Ir2PdNiGe4 [Pm] / PBEsol / mean distance from Ge to its 8 nearest neighbours 2.615 Å